DFT results

According to PET-OMAD-S+D3(BJ) (machine-learned potential), Sb2S3 (antimony sulfide) (space group R-3m, #166) has a lowest optical phonon frequency at Γ (imaginary shown as negative) of 55.47 cm⁻¹.
According to PBE, TaAs (space group I41md) (-0.75% biaxial strain in the (001) plane) has a lowest optical phonon frequency at Γ (imaginary shown as negative) of 121.0 cm⁻¹.
At the LDA level, alpha-lead dioxide (remark: doubtful: it relaxed to a cell whose proportions differ from the given one's by over 8%) shows a lowest optical phonon frequency at Γ (imaginary shown as negative) of 54.43 cm⁻¹.
According to PET-MAD-S 1.6 (machine-learned potential), an ultrathin sheet of SnCuO2 has a lowest optical phonon frequency at Γ (imaginary shown as negative) of 160.2 cm⁻¹.
At the PBE level, an ultrathin sheet of HfSTe shows a lowest optical phonon frequency at Γ (imaginary shown as negative) of 76.87 cm⁻¹.
According to PBEsol, delafossite copper indium oxide (space group R-3m, #166) ((11-20) plane strained biaxially by +1.6%) has a lowest optical phonon frequency at Γ (imaginary shown as negative) of 123.9 cm⁻¹.
At the MACE-MPA-0 (machine-learned potential) level, NbNF (space group Cmmm) shows a lowest optical phonon frequency at Γ (imaginary shown as negative) of -56.74 cm⁻¹.
According to PBE, CdZnTe2 (space group P3m1, #156) ((0001) plane strained biaxially by -0.75%) has a lowest optical phonon frequency at Γ (imaginary shown as negative) of 30.85 cm⁻¹.
At the r²SCAN level, L12 Fe3Ge (remark: doubtful) shows a lowest optical phonon frequency at Γ (imaginary shown as negative) of 192.5 cm⁻¹.
At the PBEsol level, rock-salt sodium iodide ((110) plane strained biaxially by +1.6%) shows a lowest optical phonon frequency at Γ (imaginary shown as negative) of 102.5 cm⁻¹, a mean clamped-ion dielectric constant of 3.450 and a static refractive index n(0) averaged over directions of 1.857. Measurements on unstrained NaI (Fm-3m) find an electronic permittivity of 3.01 (290 K). Measurements on unstrained NaI (NaCl type, Fm-3m) find a refractive index of 1.775 (at 589 nm, 291 K).
According to LDA, an ultrathin sheet of BiSbTe3 (ε_biax = +3% in plane) has a lowest optical phonon frequency at Γ (imaginary shown as negative) of 41.64 cm⁻¹.
At the PET-OMAD-S (machine-learned potential) level, BaPdZnAs2 (space group C2/m, #12) shows a lowest optical phonon frequency at Γ (imaginary shown as negative) of 39.27 cm⁻¹.
According to PBE, Sc3BSn (space group Pm-3m, #221) has a lowest optical phonon frequency at Γ (imaginary shown as negative) of 123.6 cm⁻¹.
According to PBE+D3(BJ), Bi2Sb2STe5 (space group C2/m, #12) has a lowest optical phonon frequency at Γ (imaginary shown as negative) of 38.20 cm⁻¹.
At the PBEsol level, Cd4HgS5 (space group Imm2, #44) shows a lowest optical phonon frequency at Γ (imaginary shown as negative) of 28.00 cm⁻¹.
At the PBEsol level, PdPt3 (space group Pm-3m, #221) shows a lowest optical phonon frequency at Γ (imaginary shown as negative) of 128.1 cm⁻¹.
According to PET-OMat-S (machine-learned potential), Ga2PAs (space group R3m, #160) (lattice parameters set to In2PAs values) has a lowest optical phonon frequency at Γ (imaginary shown as negative) of 53.55 cm⁻¹.
According to PBE, NbCrN2 (space group P3m1, #156) has a lowest optical phonon frequency at Γ (imaginary shown as negative) of 150.6 cm⁻¹.
According to r²SCAN, beta-molybdenum disilicide (space group P6222, #180) ((0001) plane strained biaxially by +1%) has a lowest optical phonon frequency at Γ (imaginary shown as negative) of 197.9 cm⁻¹.
According to GFN1-xTB (tight binding), titanium dioxide(B) (space group C2/m, #12) (P = 6 GPa) has a lowest optical phonon frequency at Γ (imaginary shown as negative) of 115.6 cm⁻¹.
At the revPBE level, NaBi (space group P4/mmm, #123) (P = 0.5 GPa) shows a lowest optical phonon frequency at Γ (imaginary shown as negative) of 98.33 cm⁻¹.
At the EAM (force field) level, FeCoNi2 (space group F-43m, #216) shows a lowest optical phonon frequency at Γ (imaginary shown as negative) of 214.4 cm⁻¹.
According to SevenNet-l3i5 (machine-learned potential), Ag2WO4 (space group Fd-3m) has a lowest optical phonon frequency at Γ (imaginary shown as negative) of 49.00 cm⁻¹.
According to LDA, TlInAsBr (space group Fmmm, #69) has a lowest optical phonon frequency at Γ (imaginary shown as negative) of 26.48 cm⁻¹.